Calculated properties

1. bare a-InGaZnO4, F atom (bonded to Zn and In of the surface) of reacted NF3 (split into NO (with O from the slab, on O), F (on In and Zn) and 2 × F (on Ga)), coverage 0.86 per nm²: r2SCAN ΔSCF on r2SCAN+rVV10 geometries (remark: its lab check passed, but had no case like this; one small patch, and a learned potential made the glass; other products may be lower) F 1s XPS binding energy referred to the vacuum level of the surface before adsorption and calibrated to a single measured peak 690.88 eV
2. Si-H bond breaking by aqueous OH⁻ etchant on silicon (Si(SiH3)2(OH)-H cluster model), 3 further explicit waters, etchant at 1 mol/L, associative path: LC-ωPBE-D3(BJ)/SMD//B3LYP-D4 (remark: this method missed its lab check; the change with temperature is unreliable) log10 of the pseudo-first-order Eyring rate constant per bond in s⁻¹ at 80 °C and 1 mol/L etchant 4.2
3. Hf_In defect near the interface between amorphous HfO2 and the amorphous In2O3 beneath it, 3.0 Å into the amorphous In2O3 from interface 1: HSE06 (remark: one site in one model; a metastable level; the glass itself may hold the carrier; this method missed its lab check) Fermi level above the amorphous In2O3 VBM at which charge states +2 and +1 have equal formation energy 0.51 eV
4. polar orthorhombic ZrO2 (space group Pca2₁), (111) film at +1% biaxial strain: LDA (remark: not checked against measurements) tr(ε^S)/3 (static, relative) 25.5, out-of-plane static dielectric constant at fixed strain 25.0, ⟨ε∞⟩ 5.50, ε11^S (static, a = long axis) 21.9, ε22^S (static) 28.0, clamped static relative permittivity along the polar axis c 26.6
5. initially clean rutile SnO2(110) with 3.1 O atoms per nm² each replaced by 2 Cl atoms, reaction O(surface) + 2 HCl(g) → 2 Cl(surface) + H2O(g), 1.29 nm² cell: HSE06//r2SCAN+rVV10 (remark: not checked against measurements; sensitive to the slab's thickness) integral reaction energy at this coverage, averaged from zero coverage -1.75 eV, mean reaction energy between 2.3 nm⁻² and this coverage -1.11 eV
6. gaseous Mo(Me-amd)2, name: bis(N,N'-dimethylacetamidinato)molybdenum: r2SCAN-D4//ωB97X-D3(BJ) (remark: not checked against measurements; the ion is at best metastable) adiabatic electron affinity (rearranged anion) -0.41 eV, VDE of the anion after isomerisation 1.17 eV
7. amorphous Ga2O3, O atom (bonded to 3 Ga at 1.89 to 1.92 Å), defect-free, quenched sample 1: r2SCAN (remark: such values missed their lab check; a learned potential made the glass) ¹⁷O quadrupole coupling constant (C_Q) 7.26 MHz, asymmetry ηQ of the quadrupole coupling tensor 0.37
8. Si–Si bond-breaking reaction in H2O solution between the OH⁻ anion and a corner SiH-Si unit of the H-saturated Si10 cage representing a silicon (111) facet, 3 further explicit waters, etchant at 1 mol/L, direct path with no adduct: PBE0-D3(BJ)/SMD//B3LYP-D4 (remark: this method missed its lab check; the change with temperature is unreliable) log10 of the pseudo-first-order Eyring rate constant per bond in s⁻¹ at 80 °C and 1 mol/L etchant 1.0
9. zircon-type hafnium silicate, Sn replacing Si, with the pure elements as reservoirs: r2SCAN with HSE06 band edges (remark: not converged with the cell's size; not checked against measurements) defect formation energy E^f for a mid-gap Fermi level 6.30 eV, most stable charge state with the Fermi level at midgap 0.00 e
10. beta-silicon nitride, Zn replacing Si, in its lowest form at each charge: r2SCAN (remark: the supercell may bias an open shell's anisotropy; not checked against measurements) sensitivity of the defect formation energy to biaxial tensile strain in the (001) plane, charge state -1, electron chemical potential at the VBM -241 meV/%, lowest slope of formation energy vs. tensile strain among defect orientations, uniaxial stress along [100], charge -1, Fermi level at the valence band maximum -101 meV/%, max. dE_f/dε over orientations (uniaxial stress ∥ [100], tensile ε > 0, q = -1, EF = E_VBM) -22 meV/%
11. HCl + GeH(OH)(GeH3)2 → H2O + GeHCl(GeH3)2 (in water), undissociated molecules at 1 mol/L in pure water, no explicit solvent: DLPNO-CCSD(T)/CBS//B3LYP-D4 plus ωB97M-V/SMD solvation (remark: checked against only a few measurements) free energy of reaction ΔGr (T = 25 °C) -58.4 kJ mol⁻¹
12. Ca-Si co-doped wurtzite GaN with 16.7% Ca and 16.7% Si on the cation sites, (0001) film at +2% biaxial strain, one quasi-random Ga32Ca8Si8N48 cell, single domain: r2SCAN+rVV10 (remark: this method missed its lab check) piezoelectric strain coefficient d33,f of a clamped thin film, normal to the film plane 4.15 pm/V